compound  space group  functional  hole effective mass in the ab plane [m0]  hole effective mass along the c axis [m0]
CaFe2SnO6  R3  r2SCAN+U  6.0  6.8